Formula	Space group	Method	Result
Tl₂Ti(IO₃)₆	#148	r²SCAN	B/G 1.43; longitudinal speed of sound 3.16 km/s; sound velocity vT (shear mode) 1.90 km/s; average sound velocity 2.10 km/s; Debye temperature 248 K; minimum lattice contribution to the thermal conductivity 0.61 W/(m K)
EuSi₆ON₈	#44	HSE06	computed bandgap 3.68 eV
RbCu₂H₃	#63	r²SCAN shifted to the HSE06 gap	direct absorption edge (α = 1 μm⁻¹) 2.85 eV; computed onset–gap separation (E_onset − E_gap) 0.12 eV; direct absorption edge (α = 10 μm⁻¹) 3.13 eV; linear absorption coefficient (direct transitions, 589 nm) 0.00 per μm; η_max of an ideal 0.5 μm thick solar cell (direct transitions only) 6.0 %
SrSnSi₃O₉	#188	r²SCAN	average QTAIM atomic volume of Sr 19.2 Å3; average QTAIM atomic volume of Sn 9.6 Å3; average QTAIM atomic volume of Si 2.8 Å3; average QTAIM atomic volume of O 16.4 Å3
C₁₁H₁₆BrN	#4	r²SCAN+rVV10	ΔE(VB1–VB2) 0.00 eV
SrRhGa₄	#51	r²SCAN	L* (CIELAB colour) 81; redness (a*) 0.00; b* value 0.00; CIELAB chroma C* 1
MnV₃O₈	#5	r²SCAN+U	net spin moment 0.00 Bohr magnetons per atom
Rb₂VOF₅	#107	r²SCAN	formation energy -3.06 eV per atom
Zr₂Au	#12	r²SCAN	modulus of rigidity (G) 38.7 GPa; Young's modulus 105 GPa; Poisson ratio 0.36; mass density 9.98 g/cc; bulk modulus B 120 GPa; universal elastic anisotropy index 1.1
SrRhSn₂	#63	r²SCAN	bare plasma frequency ωpl 4.31 eV; rms Fermi velocity ⟨v_F²⟩^(1/2) 6.42 ×10⁵ m/s; electrical resistivity times electron MFP 17.7 ×10⁻¹⁶ Ω m²; minimum plasma energy ħω_p 3.50 eV; maximum Drude plasma frequency 4.86 eV; resistivity–mean free path product along the best axis 14.7 ×10⁻¹⁶ Ω m²
C₁₆H₂₆Co₂O₄P₂	#2	r²SCAN+rVV10	elastic stiffness C11 16.9 GPa; elastic stiffness C12 7.2 GPa; elastic stiffness C13 9.4 GPa; elastic stiffness C22 11.8 GPa; elastic stiffness C23 7.6 GPa; elastic stiffness C33 17.9 GPa
AgMnPaS₄	#74	r²SCAN	electron DOS mass mde 3.2 mₑ; CB effective density of states at 300 K 1.4e+20 cm^-3; energy separation to the next conduction band of the same spin 0.00 eV; hole effective mass mp* 1.1 mₑ; density of states effective mass of holes 2.2 mₑ; effective density of states for holes at T = 300 K 8.5e+19 cm^-3